Task: estimate the PBEsol result for Ge4N8SiZr [C2/m, monoclinic] (remark: doubtful: it includes the strain energy of another functional's geometry).
Answer: formation energy -0.39 eV per atom

Q: What does PBE give for InMn6Sb [P-6m2, hexagonal] (ferromagnetic (0001) sheets with alternating magnetization)?
A: The lattice constant a is 5.440 Å, the lattice parameter c is 4.363 Å, the crystal density is 8.409 g cm⁻³ and the mean NN distance is 2.561 Å.

Task: estimate the Tersoff (force field) result for ordered Ge0.25Si0.75 [P-4m2, tetragonal] ((100) biaxial strain, ε_∥ = +3%, ε_⊥ = 0).
Answer: ΔE vs. the undeformed cell 24.32 meV per atom and mean in-plane stress σ_∥ (positive = tensile) 5.890 GPa

Task: estimate the PBEsol result for a 2D slab of AlAs2Cl2Nb (remark: doubtful).
Answer: ionisation energy 5.01 eV

Task: estimate the SevenNet-0 (machine-learned potential) result for AlInMgO4 [R3m, rhombohedral] (+2% strain along the [1-100] axis, no transverse cell relaxation).
Answer: lowest q = 0 optical phonon frequency ν_opt (minus sign if imaginary) 110.7 1/cm

Task: estimate the r2SCAN result for MgTe3Zn2 [P6_3mc, hexagonal].
Answer: formation energy -0.71 eV per atom

Q: What does PBE give for MgO3Zn2 [Cmc2_1, orthorhombic] (Cmc21-type order, 44% pairs of dissimilar atoms)?
A: The crystal density is 4.561 g cm⁻³, the mean NN distance is 1.993 Å, the lattice constant a is 3.300 Å, the lattice constant b is 17.04 Å and the lattice parameter c is 5.258 Å.

Q: What does PBE+U give for CdMg2O6Zn3 [P3m1, trigonal] (+2.4% biaxial strain parallel to (11-20))?
A: The hole conductivity effective mass (directional harmonic mean) is 1.205 mₑ.